DFT results

Within BEEF-vdW on rescaled rev-vdW-DF2 geometries, Ag substituting for one Ni atom at a depth of 1.4 Å in Al-terminated NiAl(100) (remark: the same calculation in rev-vdW-DF2 missed its lab check on pure metals; metastable, as a structure with a displaced host atom lies lower; reference state: run without spin, though it may be magnetic) is found to have a segregation energy ΔE_seg referenced to a like site 4.3 Å beneath the surface (negative values favour this site) of -0.18 eV.
Within DFT-HSE06, Y-doped m-HfO₂ (P21/c, 12.5% cation substitution, charge-compensating vacancies at 3.12% of O sites, dopants sequentially filling neighboring cation planes normal to the polar-phase b axis) (variable-cell relaxation to zero stress, Hf₂₈Y₄O₆₂ supercell) (remark: not checked against measurements) is found to have a computed bandgap energy (counting any defect levels) of 5.19 eV.
Within r2SCAN+rVV10, a Cl atom (bonded to W, and to Ti of the surface; one of 4 alike) of intact adsorbed WCl5 on pristine C54 TiSi₂(001) (coverage 0.64 × 10¹⁴ cm⁻²) (remark: the thin slab distorts; the surface is metastable, as it has a lower form; at best metastable, as a reacted form is lower) is found to have a Cl-W bond distance of 2.62 Å, a distance from adsorbate Cl to the bonded surface Ti atom of 2.64 Å and a height h above the top non-H atom of the adsorbate-free slab of 2.3 Å.
Within harmonic transition-state theory on optB88-vdW//rev-vdW-DF2, the reaction SiH3N(CH3)2* → N(CH3)2* + SiH3* on Si-terminated IrSi(011) (axes b < a < c) precovered with 7.6 Cl per nm² (slab area 1.57 × 10⁻¹⁴ cm² per cell) (remark: the same calculation in rev-vdW-DF2 missed its lab check on clean surfaces' barriers; the layer rearranges into a higher form than its reference, and a lower one may exist; may be too fast, as any rise to the separated fragments isn't counted) is found to have a log₁₀ of the reaction probability per gas-surface collision at 300 °C, without blocking by the layer of -19.5.
F-43m AlSb with [C_Al] = 1.1×10²¹ cm⁻³ (6.25% of Al sites) (periodic dopant array, charge state q = 0, cell fixed to the undoped r2SCAN+rVV10 lattice, no SOC) was studied in TASK on r2SCAN geometries (remark: not checked against measurements; one dopant per cell can't show mixed charge states), where its number of free carriers each dopant contributes to the host bands equals 0.00.
vacant O site near the junction of HfSiO₄ with the (001) surface of Si (lower Si(001)/HfSiO₄ interface (no. 2), 1.2 Å into the amorphous HfSiO₄, site bonded to 1 Hf + 1 Si) was studied in HISS (remark: one site in one model; one charge is only metastable; not converged with the cell's size; a lower structure may be missing; the same calculation in HSE06 missed its lab check), where its (+2/0) charge transition level above the Si VBM equals -0.01 eV.
Within r2SCAN ΔSCF on r2SCAN+rVV10 geometries, a Ti atom (bonded to 4 Cl, and to O of the surface) of intact adsorbed TiCl4 on bare monoclinic ZrO2(-111) (coverage 0.75 per nm²) (remark: its lab check passed, but had no case like this; its calibration, in a metal, may not carry over; less sure, as electrons probably drifted into a level that the hole pulls down; less sure for a transition metal in a compound) is found to have a Ti 2p3/2 BE (vs. E_vac of the adsorbate-free surface, one-point calibration to experiment) of 463.20 eV.
Within rev-vdW-DF2//r2SCAN+rVV10, initially bare rutile TiO2(110), after replacing 1.7 O per nm² by S (1.15 nm² cell) (remark: sensitive to the slab's thickness) is found to have a ΔE_vac vs. the unmodified surface (referenced to the potential deep in the slab) of 0.16 eV.
Within r2SCAN+rVV10, t-phase HfO₂ (space group P42/nmc) with 6.25 cation% Ba and 6.25 cation% W (zero stress, one Hf₂₈Ba₂W₂O₆₄ special quasirandom structure (SQS)) (remark: the tetragonal cell is distorted, and is tetragonal only on average) is found to have a mean qB(Ba) of 1.55 e, a mean qB(Hf) of 2.73 e, a mean qB(W) of 3.09 e and a mean qB(O) of -1.34 e.
Within PBEsol at r2SCAN's lattice, the Al–Al complex (Al_La–Al_La) in hexagonal La₂O₃ (charge 0, Ci but nearly C2h symmetry, local vibrational mode: the highest of 7) (remark: its lab check passed, but had no case like this) is found to have a harmonic frequency of 700 cm⁻¹.
A pair of substitutional manganese (replacing copper) and interstitial nitrogen atoms in CuAl₂ (I4/mcm, tetragonal) (θ-phase, 96 lattice sites per supercell, pair distance 2.98 Å, sharing 2 host neighbours, N sitting next to 4 Al atoms) was studied in RPBE on rescaled r2SCAN geometries (remark: not checked against measurements; the functionals find different magnetic states; may not be converged with the k-mesh), where its pair binding energy (positive when binding is favorable) equals -0.090 eV.
Within RPBE//rev-vdW-DF2, AlH₂Cl on the Al-terminated (110) surface of D0₂₃ ZrAl₃ (remark: the same calculation in rev-vdW-DF2 missed its lab check) is found to have an adsorption energy, with more negative values meaning stronger binding of -1.69 eV and a formation energy w.r.t. Al(s) + HCl(g) + H₂(g) of -1.90 eV.